v2-sregTM run on Ti3Mo (Immm, no. 71) finished: mean density of states in a window of roughly ±0.2 eV centred on EF = 1.280 states/eV per atom, average electron speed at the Fermi level = 2.669 10⁵ m/s
r²SCAN run on TiMnFePt (F-43m, no. 216), +0.75% isotropic strain within the (001) plane (remark: doubtful) finished: volume per atom = 14.1 Å³ per atom
MS1 run on Rb2HgF6 (Fm-3m, no. 225) (remark: doubtful: the average over energy may be far from the value at the Fermi level itself, and can even change the other way) finished: mean density of states in a window of roughly ±0.2 eV centred on EF = 0.956 states/eV per atom
SevenNet-l3i5 (machine-learned potential) run on Ti4Ga2GeC (P-3m1, no. 164) finished: volume per atom = 15.3 Å³ per atom
EV93 run on Ba2UZnO6 (Fm-3m), +4.5% biaxial strain in the (001) plane, other dimensions held finished: direction-averaged optical dielectric constant = 4.544, polarization-averaged long-wavelength refractive index = 2.132
HSE06 run on SiO2 (Ama2, no. 40), at 16 gigapascals finished: lattice parameter a = 7.707 Å, lattice parameter b = 8.180 Å, c = 4.249 Å, density ρ = 2.980 g cm⁻³, average distance from each atom to its closest neighbor = 1.597 Å, shortest O–X distance (X in the first shell) = 1.595 Å; vs experiment: SiO2 (hexagonal quartz-like) at ambient pressure: density 2.65 g/cm³
PET-MAD-S 1.6 (machine-learned potential) run on rock-salt GaN (Fm-3m, no. 225) finished: bulk modulus B = 255 GPa; vs experiment: bulk modulus 208 GPa (NaCl type, bulk material, high-pressure phase, high-pressure X-ray diffraction)
r²SCAN run on Mg3S2Te (P-3m1) finished: calculated bandgap = 0.67 eV
PBEsol run on Al4NAs3 (Amm2, no. 38), at 4 gigapascals finished: volume per atom = 18.3 Å³ per atom
PBEsol run on Pb2Y2ZnW2O12 (R-3, no. 148) finished: volume per atom = 12.5 Å³ per atom
HSE06 run on UCuAs2 (P4/nmm), +1.5% biaxial strain in the (001) plane, other dimensions held (remark: doubtful: differences from other cells or methods may come from unequal k-meshes, smearings or other settings) finished: maximum spin magnetic moment on a single atom = 2.038 μB
rVV10 run on C3H9ClPb (P21/m) finished: volume per atom = 11.6 Å³ per atom
optPBE-vdW run on Ag2SnSiTe4 (Ama2, no. 40) (remark: doubtful: it includes the strain energy of another functional's geometry) finished: energy difference ΔE with respect to the Fmm2 ordered configuration = 69.00 meV/atom
HSE06 run on CuNb2Sb3 (P-4m2, no. 115) (remark: doubtful: it includes the strain energy of another functional's geometry) finished: ΔHf = -0.27 eV per atom
WC run on CdCr2SnO6 (R3, no. 146) (remark: doubtful) finished: reciprocal of the direction-averaged inverse hole effective mass = 3.106 m0
HSE06 run on MoNi7 (P-6m2, no. 187) finished: bulk modulus B = 232 GPa
r²SCAN+D3(BJ) run on C6H3I2NSe3 (P-1), +1.5% uniaxial strain along [010] finished: E_strained − E_unstrained = 0.112 meV/atom, uniaxial stress (tension positive) = 0.132 GPa
PBEsol run on Ba2AlNbO6 (Fm-3m), -1% biaxial strain in the (111) plane (remark: doubtful: the result may have an error that comes from the set-up or the analysis) finished: effective mass of electrons = 0.94 m0
PBEsol run on chalcopyrite CuAlS2 (I-42d), +2% biaxial strain in the (110) plane finished: median photon energy hν for optical transitions = 5.864 eV, E_strained − E_unstrained = 6.871 meV/atom, average in-plane stress (σxx + σyy)/2 (tensile > 0) = 3.100 GPa
r²SCAN+D3(BJ) run on C4H16Cl6N2Pt (Immm, no. 71) (remark: doubtful) finished: reciprocal of the direction-averaged inverse hole effective mass = 4.677 m0
rVV10 run on C2H5O3Re (P21/c), at 3 GPa finished: effective mass of electrons = 3.27 m0
PBEsol run on FeCoPd4Pt10 (C2/m) finished: volume per atom = 14.8 Å³ per atom
rev-vdW-DF2 run on C14H4Te12 (P21) (remark: doubtful: it includes the strain energy of another functional's geometry) finished: ΔHf = 0.69 eV per atom
GFN1-xTB (tight binding) run on Si finished: bulk modulus B = 84 GPa; vs experiment: bulk modulus 97.7 GPa
EAM (force field) run on TiWMoCo (Imm2), +0.5% uniaxial strain along [010] finished: volume per atom = 15.4 Å³ per atom
PBEsol run on Cs2HAuBr6 (I4/mmm, no. 139) finished: calculated Eg^dir = 1.259 eV
PBEsol+DMFT run on Mn4Rh4Ir3RuSi4 (P-43m, no. 215) finished: calculated bandgap = 0.00 eV
LDA run on HfSn2S6, 2D slab finished: ionization potential (IP) = 6.80 eV
r²SCAN run on Cu2CdGeSeS3 (P1, no. 1), P1-ordered, unlike-pair fraction 67% finished: E − E(Cm order, 67% unlike pairs) = 15.11 meV/atom
r²SCAN run on TaW3Se8 (P-6m2, no. 187) finished: mean density of states in a window of roughly ±0.4 eV centred on EF = 0.207 states/eV per atom
r²SCAN run on Pb4SiC3 (P-6m2, no. 187) (remark: doubtful: it includes the strain energy of another functional's geometry) finished: ΔHf = 1.80 eV per atom
HSE06 run on SrZrSe3 (Pnma), +1% uniaxial strain along [001] finished: calculated bandgap = 0.90 eV